First-principles data

HfTa3Si2 (Fmm2) was studied in isotropic Eliashberg theory in r2SCAN, where its superconducting temperature by isotropic Eliashberg theory in r2SCAN equals 0.5 K. Cr2TlTe4 (C2/m, monoclinic) was studied in r2SCAN+rVV10 (remark: the magnetic order is undecided), where its net moment equals 0.79 μB/atom. Within r2SCAN, quasi-harmonic to first order, ordered MgSiAs1.5P0.5 (C2, monoclinic) is found to have a mean linear thermal expansion at 300 K by r2SCAN of 4.7 10⁻⁶/K, a mean linear thermal expansion from 300 to 1000 K by r2SCAN of 5.6 10⁻⁶/K, a mean Grüneisen parameter at 300 K by r2SCAN of 0.59 and a thermal pressure coefficient at 300 K by r2SCAN of 0.94 MPa/K. The (021) face of CdZr3O (Cmcm, orthorhombic) was studied in r²SCAN, where its work function equals 4.08 eV. Within r²SCAN, the (110) face of β-distrontium silicate is found to have a surface energy of 0.97 J/m2. Within Meep, on r2SCAN, Nb4CaO8 (Cm, monoclinic) is found to have a wire-grid extinction ratio at 365 nm of 12.3 dB and a wire-grid transmittance at 365 nm of 71 %. Within r²SCAN, Pt2LaCaP2 (P-3m1, trigonal) is found to have a mean ε2 of the transitions between bands from 800 to 2500 nm of 21.8, a mean absorption of a small sphere in water from 700 to 1350 nm of 6.6 μm² per μm³ and a mean absorption of a small sphere in water from 400 to 700 nm of 19.3 μm² per μm³. Within Boltzmann equation in r2SCAN, dolomite-type CaSnB2O6 is found to have a share of the lattice thermal conductivity that is tunnelling between modes at 300 K by the Boltzmann equation in r2SCAN of 2.26 %, a ratio of the best direction's lattice thermal conductivity to the worst's at 300 K by the Boltzmann equation in r2SCAN of 1.68, a lattice thermal conductivity in its worst direction at 300 K by the Boltzmann equation in r2SCAN of 7.68 W/(m K), a mean width of the phonons, as a share of their frequency, at 300 K by the Boltzmann equation in r2SCAN of 1.25 %, a mean lattice thermal conductivity at 300 K by the Boltzmann equation in r2SCAN of 11.18 W/(m K) and a mean lattice thermal conductivity in r2SCAN at 300 K in grains of 20 nm of 4 W/(m K). Al3FeSc4 (P4/mmm, tetragonal) was studied in r²SCAN (remark: the magnetic order is undecided), where its largest atomic moment equals 2.25 μB, its magnetisation equals 0.08 T, its size of the spin polarisation at Fermi level equals 17 % and its lead of parallel spins over the best other order equals 2 meV per magnetic atom. Al2Zn3P2S3 (C2, monoclinic) (temperature: 300, grain: 20) was studied in Boltzmann equation in PET-MAD, on a structure that the potential relaxed and DFT didn't, where its share of the lattice thermal conductivity that is tunnelling between modes at 300 K by the Boltzmann equation in a learned potential equals 0.88 %, its share of the heat-carrying phonons' scattering that is by four-phonon collisions at 300 K by the Boltzmann equation in a learned potential equals 5.8 %, its free path beyond which half of the heat is carried at 300 K by the Boltzmann equation in a learned potential equals 226.8 nm, its lattice thermal conductivity along a at 300 K by the Boltzmann equation in a learned potential equals 14.58 W/(m K), its lattice thermal conductivity along b at 300 K by the Boltzmann equation in a learned potential equals 12.28 W/(m K) and its lattice thermal conductivity along c at 300 K by the Boltzmann equation in a learned potential equals 13.64 W/(m K). Within the Bethe-Salpeter equation (on r2SCAN's bands), Sn3BaO4 (P-62c, hexagonal) is found to have a binding energy of the lowest singlet exciton by the Bethe-Salpeter equation of 0.192 eV, a height of the first bright exciton above the lowest singlet of 0.000 meV, a separation of the lowest singlet from the first that isn't dark of 0.000 meV, a total oscillator strength of the first bright exciton of 0.53 per nm³, a best-polarised oscillator strength of the first bright exciton of 0.8 per nm³ and a height of the lowest singlet exciton above the lowest triplet of 102.4 meV. The (311) face of Mn2ZnTe4 (Fd-3m, cubic) was studied in r²SCAN, where its surface energy equals 0.38 J/m2. GaMgF5 (P1, triclinic) was studied in r2SCAN0, where its calculated least direct gap equals 9.58 eV, its density equals 3.77 g/cm³ and its energy above competing phases equals 54 meV/atom. Y5S4Br (I4/m, tetragonal) was studied in r²SCAN, where its density equals 4.97 g/cm³, its energy above competing phases equals 120 meV/atom, its cohesive energy equals 5.37 eV/atom and its states at Fermi level equals 0.48 per eV per atom. BaCa2(AsO4)2 (R-3) was studied in Boltzmann equation in r2SCAN, where its share of the lattice thermal conductivity that is tunnelling between modes at 300 K by the Boltzmann equation in r2SCAN equals 18.83 %, its ratio of the best direction's lattice thermal conductivity to the worst's at 300 K by the Boltzmann equation in r2SCAN equals 1.17, its lattice thermal conductivity in r2SCAN at 300 K in the worst direction equals 1.88 W/(m K), its mean width of the phonons, as a share of their frequency, at 300 K by the Boltzmann equation in r2SCAN equals 3.36 % and its mean lattice thermal conductivity at 300 K by the Boltzmann equation in r2SCAN equals 1.99 W/(m K). The (110) surface of Ag2GaBS4 (I-4) was studied in r²SCAN, where its surface energy equals 0.70 J/m2. Ta3Ir4Al (P4/mmm) was studied in r²SCAN, where its density equals 18.09 g/cm³, its energy above competing phases equals 8 meV/atom, its cohesive energy equals 7.76 eV/atom and its states at Fermi level equals 0.25 per eV per atom. cubic tantalum monocarbide was studied in r²SCAN, where its density equals 14.40 g/cm³, its energy above competing phases equals -26 meV/atom and its states at Fermi level equals 0.30 per eV per atom. In experiments on TaC (Fm-3m), the density is 14.53 g/cm³ (rock-salt (B1), X-ray diffraction). Within HSE, ordered CdTe0.75Se0.25 (P-43m, cubic) is found to have a calculated band gap of 1.44 eV. Within Boltzmann equation in the hybrid HSE06, with Mg's mass set to 200.6, ordered Mg0.5Hg0.5Te (I-42d, tetragonal) (temperature: 300, mass of: Mg, mass: 200.6) is found to have a mean lattice thermal conductivity at 300 K by the Boltzmann equation in HSE06, with one element's mass changed of 1.94 W/(m K), a lattice thermal conductivity in its best direction at 300 K by the Boltzmann equation in HSE06, with one element's mass changed of 1.97 W/(m K), a lattice thermal conductivity in its worst direction at 300 K by the Boltzmann equation in HSE06, with one element's mass changed of 1.88 W/(m K), a ratio of the best direction's lattice thermal conductivity to the worst's at 300 K by the Boltzmann equation in HSE06, with one element's mass changed of 1.05, a mean lattice thermal conductivity with one isotope of each element at 300 K by the Boltzmann equation in HSE06, with one element's mass changed of 1.95 W/(m K) and a mean width of the phonons, as a share of their frequency, at 300 K by the Boltzmann equation in HSE06, with one element's mass changed of 3.49 %. BaCu2Se2 (Pnma) was studied in r2SCAN+rVV10, where its lattice thermal conductivity in its best direction at 300 K by the Boltzmann equation in r2SCAN equals 1.02 W/(m K). Within r2SCAN+DMFT at 600 K with a fixed double counting, Fe2Ni (Cmcm) is found to have a resistivity's change with a tenth of the assumed scattering rate of 6 %, a paramagnet's power factor at 600 K by DMFT of 0.0 μW/(cm K²) and a paramagnet's electronic thermal conductivity at 600 K by DMFT of 17.6 W/(m K). The (01-18) face of TiInN2 (R-3m, rhombohedral) was studied in GGA-PBEsol, where its surface energy equals 0.41 J/m2. AlCd2CuTe4 (I-42m, tetragonal) was studied in HSE, where its calculated least direct gap equals 1.84 eV and its calculated band gap with spin-orbit coupling equals 1.58 eV. Within r²SCAN, MoGeSi (I4mm, tetragonal) is found to have a bulk modulus of 196 GPa. GaLa5Te4 (I4/m, tetragonal) was studied in Eliashberg theory (on r2SCAN's linear response, with PBEsol's spin-orbit correction), where its Sommerfeld coefficient γ in r2SCAN, with any correction for spin-orbit coupling equals 13.32 mJ/(mol K²), its superconducting temperature by anisotropic Eliashberg theory in r2SCAN, with any correction for spin-orbit coupling equals 0.0 K, its electron-phonon coupling λ equals 0.27, its superconducting temperature by isotropic Eliashberg theory in r2SCAN, with any correction for spin-orbit coupling equals 0.0 K, its product of λ and the phonons' mean square energy in r2SCAN, with any correction for spin-orbit coupling equals 44 meV² and its logarithmic mean energy of the phonons that couple in r2SCAN, with any correction for spin-orbit coupling equals 11.6 meV. Within r²SCAN, Al3Th (P63/mmc, hexagonal) is found to have a density of 6.12 g/cm³, an energy above competing phases of -36 meV/atom, a cohesive energy of 4.61 eV/atom and a states at Fermi level of 0.55 per eV per atom. When it is measured, the density is 6.141 g/cm³ (X-ray density). MoMgF6 (R-3, rhombohedral) was studied in r2SCAN+U, where its calculated band gap equals 1.95 eV. Within HSE, LaTeCl (P4/nmm) is found to have a lattice thermal conductivity in its best direction at 300 K by the Boltzmann equation in HSE06 of 3.60 W/(m K). Sn3PdBa (I4mm, tetragonal) (spin-orbit: if heavy) was studied in the Boltzmann equation for a metal (r2SCAN, scaled by Ziman's formula, with PBEsol's spin-orbit correction), where its phonon-limited resistivity at 77 K by Ziman's formula in r2SCAN, with any correction for spin-orbit coupling equals 4.35 μΩ cm. Within r2SCAN+rVV10, AuY5Te4 (I4/m, tetragonal) (remark: without scattering by electrons; metallic, and in good metals electrons carry most of the heat; the lattice part leaves out scattering by electrons, so may be too high) is found to have a lattice thermal conductivity along a at 300 K by the Boltzmann equation in r2SCAN of 7.86 W/(m K), a lattice thermal conductivity along b at 300 K by the Boltzmann equation in r2SCAN of 7.86 W/(m K), a lattice thermal conductivity along c at 300 K by the Boltzmann equation in r2SCAN of 13.67 W/(m K), a mean lattice thermal conductivity with one isotope of each element at 300 K by the Boltzmann equation in r2SCAN of 9.96 W/(m K) and a lattice thermal conductivity in its best direction at 300 K by the Boltzmann equation in r2SCAN of 13.67 W/(m K). Within r²SCAN, the (130) face of IrSc3O (Cmcm, orthorhombic) is found to have a work function of 3.59 eV.